ZrSi2 (Cmcm), free-standing 2.48 nm thick (010) film, 16 atomic layers, both faces Si-terminated and cut 2.14 Å above the next Zr layer, 300 K, current along [100]; PBEsol on rescaled r²SCAN geometries (remark: not checked against measurements); ballistic conductance per width 12.5 G₀/nm; ballistic conductance per cross-sectional area 0.395 ×10¹⁵ S/m²; ratio to the bulk's ballistic conductance per area 1.16; ratio to the bulk's conductivity (at the same constant relaxation time) 0.930
W2N (No. 141), self-supporting film (orientation (001), thickness 1.18 nm), 18 atomic layers, both faces W-terminated and cut 0.14 Å above the next N layer, 300 K, current along the more conductive in-plane <100> axis; PBEsol on rescaled r²SCAN geometries (remark: not checked against measurements); ballistic conductance per width 12.3 G₀/nm; ballistic conductance per cross-sectional area 0.813 ×10¹⁵ S/m²; ratio to the bulk's ballistic conductance per area 0.886; ratio to the bulk's conductivity (at the same constant relaxation time) 0.724
Pt (No. 225), self-supporting film (orientation (111), thickness 0.68 nm), 3 atomic layers, with 7.5 H atoms/nm² adsorbed in an ordered layer on the top face, 300 K, current along [1-21]; r²SCAN on rescaled PBEsol geometries (remark: not checked against measurements); ballistic conductance per width (Fermi level shifted by -0.2 eV) 13.6 G₀/nm; ballistic conductance per width (Fermi level shifted by -0.1 eV) 13.1 G₀/nm; ballistic conductance per width (Fermi level shifted by +0.1 eV) 13.3 G₀/nm; ballistic conductance per width (Fermi level shifted by +0.2 eV) 12.5 G₀/nm
NbAs (No. 109), self-supporting film (orientation (112), thickness 0.68 nm), 6 atomic layers, unlike faces with the top one Nb-terminated, with 3.2 O atoms/nm² adsorbed in an ordered layer on the top face, 300 K, current along [1-10]; PBEsol on rescaled r²SCAN geometries (remark: not checked against measurements; functionals differ widely on its moments); ballistic conductance per width (Fermi level shifted by -0.2 eV) 1.09 G₀/nm; ballistic conductance per width (Fermi level shifted by -0.1 eV) 1.54 G₀/nm; ballistic conductance per width (Fermi level shifted by +0.1 eV) 2.18 G₀/nm; ballistic conductance per width (Fermi level shifted by +0.2 eV) 2.46 G₀/nm
WC (No. 187), self-supporting film (orientation (0001), thickness 1.28 nm), 9 atomic layers, both faces W-terminated, with 6.8 H atoms/nm² adsorbed in an ordered layer on the top face, 300 K, current along [11-20]; PBEsol + non-self-consistent spin-orbit coupling on rescaled r²SCAN geometries (remark: not checked against measurements); ballistic conductance per width 7.08 G₀/nm; ballistic conductance per cross-sectional area 0.431 ×10¹⁵ S/m²; ratio to the bulk's ballistic conductance per area 1.44; ratio to the bulk's conductivity (at the same constant relaxation time) 1.16; ratio to the clean film's ballistic conductance (along the same crystal direction) 1.01
CuAl2 (I4/mcm), free-standing 3.11 nm thick (110) film, 29 atomic layers, both faces Al-terminated and cut 1.35 Å above the next Al layer, with 4.9 N atoms/nm² adsorbed in an ordered layer on the top face, 300 K, current along [001]; PBEsol on rescaled r²SCAN geometries (remark: not checked against measurements); ballistic conductance per width (Fermi level shifted by -0.2 eV) 25.8 G₀/nm; ballistic conductance per width (Fermi level shifted by -0.1 eV) 25.1 G₀/nm; ballistic conductance per width (Fermi level shifted by +0.1 eV) 25.5 G₀/nm; ballistic conductance per width (Fermi level shifted by +0.2 eV) 26.3 G₀/nm
Ru (No. 194), self-supporting film (orientation (11-20), thickness 0.68 nm), 5 atomic layers, with 5 F atoms/nm² adsorbed in an ordered layer on the top face, 300 K, current along [0001]; PBEsol on rescaled r²SCAN geometries (remark: not checked against measurements; functionals differ widely on its moments); ballistic conductance per width (Fermi level shifted by -0.2 eV) 7.80 G₀/nm; ballistic conductance per width (Fermi level shifted by -0.1 eV) 8.68 G₀/nm; ballistic conductance per width (Fermi level shifted by +0.1 eV) 9.31 G₀/nm; ballistic conductance per width (Fermi level shifted by +0.2 eV) 9.51 G₀/nm
Ta2N (No. 164), self-supporting film (orientation (0001), thickness 0.98 nm), 6 atomic layers, both faces Ta-terminated and cut 1.26 Å above the next N layer, 300 K, current along [1-100]; RPBE on rescaled r²SCAN geometries (remark: not checked against measurements); ballistic conductance per width (Fermi level shifted by -0.2 eV) 10.5 G₀/nm; ballistic conductance per width (Fermi level shifted by -0.1 eV) 8.02 G₀/nm; ballistic conductance per width (Fermi level shifted by +0.1 eV) 7.57 G₀/nm; ballistic conductance per width (Fermi level shifted by +0.2 eV) 7.68 G₀/nm
TiSi2 (No. 70), self-supporting film (orientation (010), thickness 1.24 nm), with a the shortest axis and c the longest, 18 atomic layers, both faces Si-terminated and cut 0.72 Å above the next Ti layer, with 4.9 H atoms/nm² adsorbed in an ordered layer on the top face, 300 K, current along [10-1]; PBEsol on rescaled r²SCAN geometries (remark: not checked against measurements); ballistic conductance per width (Fermi level shifted by -0.2 eV) 6.74 G₀/nm; ballistic conductance per width (Fermi level shifted by -0.1 eV) 5.94 G₀/nm; ballistic conductance per width (Fermi level shifted by +0.1 eV) 6.06 G₀/nm; ballistic conductance per width (Fermi level shifted by +0.2 eV) 5.81 G₀/nm
AuAl2 (No. 225), self-supporting film (orientation (110), thickness 1.49 nm), 7 atomic layers, 300 K, current along [001]; RPBE on rescaled r²SCAN geometries (remark: not checked against measurements); ballistic conductance per width 12.2 G₀/nm; ballistic conductance per cross-sectional area 0.624 ×10¹⁵ S/m²; ratio to the bulk's ballistic conductance per area 0.859; ratio to the bulk's conductivity (at the same constant relaxation time) 0.591
Re (No. 194), self-supporting film (orientation (10-10), thickness 3.11 nm), 26 atomic layers, both faces Re-terminated and cut 0.80 Å above the next layer, 300 K, current along [0001]; RPBE on rescaled r²SCAN geometries (remark: not checked against measurements); ballistic conductance per width 43.8 G₀/nm; ballistic conductance per cross-sectional area 1.08 ×10¹⁵ S/m²; ratio to the bulk's ballistic conductance per area 0.727; ratio to the bulk's conductivity (at the same constant relaxation time) 0.528
TaN (No. 225), self-supporting film (orientation (110), thickness 0.47 nm), 3 atomic layers, 300 K, current along [001]; PBEsol + non-self-consistent spin-orbit coupling on rescaled r²SCAN geometries (remark: not checked against measurements; functionals differ widely on its moments); ballistic conductance per width (Fermi level shifted by -0.2 eV) 5.37 G₀/nm; ballistic conductance per width (Fermi level shifted by -0.1 eV) 5.67 G₀/nm; ballistic conductance per width (Fermi level shifted by +0.1 eV) 6.09 G₀/nm; ballistic conductance per width (Fermi level shifted by +0.2 eV) 5.59 G₀/nm
Al3Ir (No. 194), self-supporting film (orientation (0001), thickness 1.16 nm), 9 atomic layers, both faces Al-terminated and cut 1.32 Å above the next Al/Ir layer, 300 K, current along [11-20]; r²SCAN (remark: not checked against measurements; magnetic here, unlike the bulk, perhaps spuriously); ballistic conductance per width (Fermi level shifted by -0.2 eV) 6.98 G₀/nm; ballistic conductance per width (Fermi level shifted by -0.1 eV) 6.43 G₀/nm; ballistic conductance per width (Fermi level shifted by +0.1 eV) 5.48 G₀/nm; ballistic conductance per width (Fermi level shifted by +0.2 eV) 5.12 G₀/nm
Ru2Al3 (No. 139), self-supporting film (orientation (101), thickness 1.86 nm), 31 atomic layers, both faces Al-terminated and cut 0.58 Å above the next Al layer, 300 K, current along [010]; PBEsol + non-self-consistent spin-orbit coupling on rescaled r²SCAN geometries (remark: not checked against measurements); ballistic conductance per width 12.5 G₀/nm; ballistic conductance per cross-sectional area 0.520 ×10¹⁵ S/m²; ratio to the bulk's ballistic conductance per area 1.06; ratio to the bulk's conductivity (at the same constant relaxation time) 0.716
Mo3Si (Pm-3n), free-standing 0.92 nm thick (100) film, 7 atomic layers, both faces Mo/Si-terminated, 300 K, current along the less conductive in-plane <100> axis; r²SCAN (remark: not checked against measurements); ballistic conductance per width 8.51 G₀/nm; ballistic conductance per cross-sectional area 0.719 ×10¹⁵ S/m²; ratio to the bulk's ballistic conductance per area 0.871; ratio to the bulk's conductivity (at the same constant relaxation time) 0.581
Ti (No. 194), self-supporting film (orientation (10-10), thickness 0.76 nm), 6 atomic layers, both faces Ti-terminated and cut 0.85 Å above the next layer, 300 K, current along [1-210]; r²SCAN (remark: not checked against measurements; a lower magnetic state may have been missed; the relaxation wasn't fully converged; magnetic here, unlike the bulk, perhaps spuriously; functionals differ widely on its moments); ballistic conductance per width 5.20 G₀/nm; ballistic conductance per cross-sectional area 0.529 ×10¹⁵ S/m²; ratio to the bulk's ballistic conductance per area 0.864; ratio to the bulk's conductivity (at the same constant relaxation time) 0.738; share of the ballistic conductance in the majority spin channel 68 %